First-principles data

DFT (r2SCAN) predicts that SrZr2VN5 (P21/c) has a volume of 14 Å³/atom.
DFT (r2SCAN) predicts that Ca₂SnSiTe₆ (I-42m) has a volume of 35 Å³/atom.
r2SCAN+rVV10 gives CsCe(BO₃)F₂ (P-1) a net moment of 0.0 μB/atom.
DFT (r2SCAN) predicts that the (110) surface of B2 AuZn (Pm-3m) has a surface energy of 0.9 J/m2.
r2SCAN+rVV10 gives GaP₃N₆ (P2₁/c) a calculated least direct gap of 3.40 eV.
r2SCAN+U predicts that Ac₄NiMn₃O₁₂ (C2/m) has a largest atomic moment of 3.79 μB, a magnetisation of 0.61 T and a lead of parallel spins over the best other order of 26 meV per magnetic atom.
derived from G0W0 from HSE06 gives TlCd₅O(OH)₆F₅ (Pm) (start: HSE06) a widening of HSE06's gap by G0W0 of 1.22 eV.
r2SCAN+rVV10 predicts that Zn₃HfS₅ (Pmma) has a volume of 20 Å³/atom.
DFT (r2SCAN) predicts that Lu2ZnO4 (Imm2) has a volume of 12 Å³/atom.
hybrid DFT (HSE06) gives Na₂CuO₂ (Cmc2₁) a calculated least direct gap of 2.49 eV, a density of 3.84 g/cm³ and an energy above competing phases of -7 meV/atom.
DFT (r2SCAN) predicts that Li₇O₃ (P2/m) has an energy of formation of -1.8 eV/atom.
HSE06, as a correction to r2SCAN predicts that a (100)-oriented orthorhombic antiperovskite Ba₃SiO surface has an ionisation energy by HSE06 of 1.70 eV and an electron affinity by HSE06 of 1.04 eV.
r2SCAN+rVV10 gives Zn₂Al₂PN₅ (Pc) an energy of formation of -1.1 eV/atom.
DFT (r2SCAN) predicts that Sr₃Ca₂O₅ (P-3m1) has an energy of formation of -3.0 eV/atom.
the RPA on formation and cohesion (on r2SCAN's orbitals) gives SrIn₂ (P6₃/mmc) a cohesive energy by the RPA of 2.67 eV per atom.
DFT (r2SCAN) gives CuGa₅O₈ (P2₁/m) (no spin) a volume of 11 Å³/atom.
DFT (r2SCAN) gives Sr₂AlRuO₆ (Fm-3m) an energy of formation of -2.6 eV/atom.
r2SCAN+U predicts that CoPdZrO₆ (P312) has a volume of 11 Å³/atom.
DFT (r2SCAN) gives RbSmGaH₇ (I4/mmm) (remark: 4f levels left out) a calculated band gap of 0.4 eV.
DFT (r2SCAN) gives Y₆FeNi (P2₁/m) a bulk modulus of 48 GPa.
DFT (r2SCAN) predicts that FeSn₂Ge (P-3m1) has an energy of formation of 0.0 eV/atom.
r2SCAN+U gives Ni₆Fe₂O₉ (P-31m) a calculated least direct gap of 2.29 eV.
DFT (r2SCAN) predicts that Li2Ti2Tc2O9 (P-3c1) has a largest atomic moment of 1.58 μB, a magnetisation of 0.00 T and a lead of parallel spins over the best other order of -153.1 meV per magnetic atom.
r2SCAN+U gives Ca₃MnAsF₅ (P6₃mc) a density of 3.57 g/cm³ and an energy above competing phases of 83 meV/atom.
DFT (r2SCAN) predicts that MgB₂C₂ (Pnnm) has a shear modulus of 127 GPa and a Young's modulus of 296 GPa.
HSE06+D3 predicts that WOI2 (Pmmn) has a net moment of 0.0 μB/atom.
DFT (r2SCAN) gives Er₂Ga₃N₅ (Pca2₁) (no spin) a density of 7.87 g/cm³.
r2SCAN+rVV10 gives Y2Te3 (Immm) (no spin) a density of 5.33 g/cm³ and a cohesive energy of 4.90 eV/atom.
DFT (r2SCAN) gives Ni₃Mo₂N₄ (R-3m) a density of 8.11 g/cm³, an energy above competing phases of 54 meV/atom, a cohesive energy of 5.17 eV/atom and a states at Fermi level of 0.04 per eV per atom.
DFT (r2SCAN) gives Mg4BeSi5F30 (P-1) an energy of formation of -3.5 eV/atom.
DFT (LDA) predicts that CoNiIn₃ (C222) (remark: the magnetic order is undecided) has a largest atomic moment of 0.82 μB, a magnetisation of 0.11 T, a size of the spin polarisation at Fermi level of 53 % and a lead of parallel spins over the best other order of 0.0 meV per magnetic atom.
r2SCAN+rVV10 predicts that CaPb₃Se₄ (Pm-3m) has an energy of formation of -1.1 eV/atom.